Calculated properties

When SrY$_{2}$NiO$_{5}$ (space group P4/mbm) is calculated with r2SCAN+U, the theoretical density is 5.89 g/cm^3 and the formation energy with respect to competing phases is 58 meV per atom.